crystal	symmetry	system	method	result
theta-tantalum nitride	P-6m2	-	DFT-PBEsol	density of states within about 0.2 eV of the Fermi level 0.033 states/eV per atom
HfSiC2	Cm	(001) plane strained biaxially by -3%, remaining dimensions unchanged	DFT-PBE	computed band gap 0.00 eV